Computed values

Compound & Space group & System & Method & E$_{ads}$ of CO (HSE06) [eV] \\
\hline
Ag2CdSiTeS3 & Cm & (010) surface & the study of adsorption in HSE06 (starting from r2SCAN+rVV10's structures) & -0.24 \\
S1 Sb2 Te2 (0001) surface & R$\bar{3}$m, rhombohedral & - & the study of adsorption in HSE06 (starting from r2SCAN+rVV10's structures) & 0.01 \\
Ba$_{2}$InNbO$_{6}$ (barium indium niobate) & Fm$\bar{3}$m, cubic & (100) face & the study of adsorption in HSE06 (starting from r2SCAN's structures) & -0.19 \\
ZrGeO4 & I41/a & (001) surface & the study of adsorption in HSE06 (starting from r2SCAN's structures) & -0.20 \\
C1 Pt1 Zr3 (011) surface & Cmcm, orthorhombic & - & the study of adsorption in HSE06 (starting from r2SCAN+rVV10's structures) & -2.87 \\
Ag2 Ge1 Hg1 Se4 (110) surface & I$\bar{4}$2m, tetragonal & slab: large & the study of adsorption in HSE06 (starting from r2SCAN+rVV10's structures) & -0.27 \\
As1 Mg1 P1 Sn1 (001) surface & I2$_{1}$2$_{1}$2$_{1}$, orthorhombic & - & the study of adsorption in HSE06 (starting from r2SCAN's structures) & -0.31 \\
Cs3 Ge1 Te3 (010) surface & C2/c, monoclinic & - & the study of adsorption in HSE06 (starting from r2SCAN+rVV10's structures) & -0.14 \\
RbBiO2 & C2/c & (010) surface & the study of adsorption in HSE06 (starting from r2SCAN+rVV10's structures) & -0.41 \\
Cl9 Cs3 Mo2 (10$\bar{1}$0) surface & P6$_{3}$/mmc, hexagonal & - & the study of adsorption in HSE06 (starting from r2SCAN's structures) & -0.07 \\
Ga1 In1 S3 (010) surface & Cmc2$_{1}$, orthorhombic & - & the study of adsorption in HSE06 (starting from r2SCAN+rVV10's structures) & 0.00 \\
Ag5 Cd4 Li1 (02$\bar{1}$) surface & P$\bar{1}$, triclinic & - & the study of adsorption in HSE06 (starting from r2SCAN's structures) & -0.34 \\